{"compound": "Pca2₁ Hf0.5Zr0.5O2 with 6.25% Ga on cation sites, compensated by vacancies on 1.56% of O sites", "system": "ε_xx = ε_yy = +2% referred to the polar phase's (111) plane, this phase's own lowest-energy orientation, one SQS realization, Hf15Zr15Ga2O63", "method": "r2SCAN+rVV10", "average Bader charge per Ga atom [e]": 2.00, "average Bader charge per Hf atom [e]": 2.73, "average Bader charge per Zr atom [e]": 2.69, "average Bader charge per O atom [e]": -1.35}
{"compound": "vacancy-compensated layered hexagonal GaN (buckling fixed at zero, 6.25 cation% Mg, 2.08% of N sites vacant)", "system": "unstressed, disorder represented by a single Ga45Mg3N47 quasirandom cell", "method": "r2SCAN+rVV10", "average Bader charge per Ga atom [e]": 1.69, "average Bader charge per Mg atom [e]": 1.70, "average Bader charge per N atom [e]": -1.73}